Q: What does PBEsol on HSE06 geometries give for Au_Si-B_Si in diamond cubic Si (charge +1, spin 1/2, about C3v symmetry, nucleus: Si with 4 Si at 2.35 to 2.38 Å, 7.92 Å from the atom with the most spin, mean of 3 alike) (remark: sensitive to the k-mesh)?
A: The net spin within the atom's Voronoi cell is 0.009 electrons.

Q: What does hybrid DFT (HSE06) give for Al_Hf-Fᵢ in monoclinic HfO₂ (charge -1, spin 1/2, about C1 symmetry, nucleus: Hf with 8 O at 2.04 to 2.33 Å, 2.22 Å from the atom with the most spin) (remark: this charge is never the stable one)?
A: The net spin within the atom's Voronoi cell is -0.013 electrons, the s contribution to the site's PAW-sphere spin magnetisation is -0.001 electrons, the p-projected spin magnetization within the atom's PAW sphere is -0.001 electrons and the d-orbital spin population in the atom's PAW sphere is -0.013 electrons.

Q: What does hybrid DFT (HSE06) give for Ge_Si-Oᵢ in β-N₄Si₃ (charge -1, spin 1/2, about C1 symmetry, nucleus: Si with 4 N at 1.72 to 1.75 Å, 2.98 Å from the atom with the most spin) (remark: this charge is never the stable one)?
A: The net spin within the atom's Voronoi cell is 0.000 electrons.

Task: estimate the r2SCAN on HSE06 geometries result for C on Si's site next to Ge on Si's site in α-quartz SiO2 in P3221 (charge +1, spin 1/2, about C1 symmetry, nucleus: Si with 4 O at 1.60 to 1.66 Å, 1.66 Å from the atom with the most spin).
Answer: net spin within the atom's Voronoi cell -0.008 electrons

Q: What does r2SCAN on HSE06 geometries give for the Ni_Si defect in 4H-CSi (4H polytype, charge 0, spin 1, on the hexagonal site of Si, about Cs symmetry, nucleus: Si with 4 C at 1.88 to 1.89 Å, 3.1 Å from the atom with the most spin, mean of 2 alike)?
A: The net spin within the atom's Voronoi cell is 0.013 electrons.